{"compound": "NiSi (MnP-type), (011) twin boundary, Ti on Ni site", "system": "most favorable segregation site, 1 solute per 0.66 nm²", "method": "DFT-r2SCAN", "shortest Ti-Si distance from the solute [Å]": 2.47, "shortest Ti-Ni distance from the solute [Å]": 2.58, "Bader charge of the Ti solute [e]": 1.31, "Voronoi volume of the Ti solute [Å³]": 13.5}